Hf3NiC (No. 63); DFT-r2SCAN; minimum matching area on 4H-SiC(0001) within 2% lattice mismatch 205 Å²; strain ε of the best simple epitaxial fit to 4H-SiC(0001) 10.1 %